Computed values

With RPBE on rescaled r²SCAN geometries, we obtain for B trapped at a vacancy of C in HfC (Fm-3m) (B next to 6 Hf, including the vacancy's formation, B taken from α-rhombohedral B, removed C referred to the pure element) (remark: not checked against measurements) a solution energy without ZPE correction of 1.25 eV. With optB86b-vdW on r²SCAN geometries, we obtain for beryllium substituting for aluminum in Al3Sc (Pm-3m, no. 221) (Δμ_i ≤ 0 and vacancy E_f ≥ 0 as the only bounds on the rich limits, no limits from other compounds) (remark: not checked against measurements) a defect formation energy of dissolved Be, Al-rich chemical potentials, bulk Be reference of 0.69 eV and a defect formation energy of dissolved Be, Sc-rich chemical potentials, bulk Be reference of 0.05 eV. With PBEsol on r²SCAN geometries, we obtain for one extra Ni atom in carbon-doped silicon oxide (SiCOH) with a 1:3 methyl-to-Si ratio (charge q = -1, E_F − E_VBM = E_g/2, mean of the per-cell minimum-energy sites) (remark: not checked against measurements; the glass is a bond-switching model) a solution energy with respect to elemental bulk Ni of 5.24 eV and a solution energy relative to a free Ni atom of -0.22 eV. With PBEsol on r²SCAN geometries, we obtain for scandium substituting for zirconium in ZrB2 (P6/mmm, no. 191) (Δμ_i ≤ 0 and vacancy E_f ≥ 0 as the only bounds on the rich limits, no limits from other compounds) (remark: not checked against measurements; may not be converged with the cell's size) a defect formation energy of dissolved Sc, Zr-rich chemical potentials, bulk Sc reference of 0.14 eV and a defect formation energy of dissolved Sc, B-rich chemical potentials, bulk Sc reference of -3.10 eV. With optB86b-vdW on r²SCAN geometries, we obtain for iridium substituting for zirconium in ZrSi2 (Cmcm, no. 63) (Δμ_i ≤ 0 and vacancy E_f ≥ 0 as the only bounds on the rich limits, no limits from other compounds) (remark: not checked against measurements) a defect formation energy of dissolved Ir, Zr-rich chemical potentials, bulk Ir reference of 2.56 eV and a defect formation energy of dissolved Ir, Si-rich chemical potentials, bulk Ir reference of 0.55 eV. Calculations on an excess Mo atom in BPSG with B:P:Si = 3:2:14 (charge q = +3, E_F − E_VBM = E_g/2, mean of the per-cell minimum-energy sites) with PBEsol on r²SCAN geometries (remark: not checked against measurements; the glass is a bond-switching model) yield a solution energy with respect to elemental bulk Mo of 7.27 eV and a solution energy relative to a free Mo atom of 0.16 eV. With PBEsol on r²SCAN geometries, we obtain for interstitial Co in amorphous Hf2Si2O5N2 (charge q = -1, E_F − E_VBM = E_g/2, mean of the per-cell minimum-energy sites) (remark: not checked against measurements; a learned potential made the glass) a solution energy with respect to elemental bulk Co of 2.59 eV and a solution energy relative to a free Co atom of -3.23 eV. Calculations on vacancy-trapped fluorine in Os (P6_3/mmc, no. 194) (relative to the vacancy-free host, F adjacent to 3 Os, HF as F source and H2 as by-product) with r2SCAN (remark: not checked against measurements) yield a solution energy without ZPE correction of 5.77 eV and a dissolution energy including zero-point vibrational energy of 5.71 eV.